According to DFT-r2SCAN, H interstitial in an electrode/dielectric/electrode stack of amorphous ZrO₂ between TiN(001) (8.4 Å from the electrode's outermost atomic layer at interface 1, in the amorphous ZrO₂, 8.6×10¹³ cm⁻²) (remark: one site in one model) has a number of Bader electrons that the electrode gains from the defect of -0.14, a Bader charge of the H atom of -0.56 e and a length of the H atom's shortest bond, to Zr of 1.98 Å. At the HSE06 on r2SCAN+rVV10 geometries level, polar orthorhombic (Pca21) ZrO2 with Sc on 6.25% of the cation sites and compensating vacancies on 1.56% of the O sites ((001) film at +2% biaxial strain, one quasi-random Zr30Sc2O63 cell, uniform polarization reversal through the tetragonal structure) (remark: not checked against measurements; the tetragonal structure is no minimum here, so the path may pass by others) shows a switching barrier of 35.0 meV per formula unit.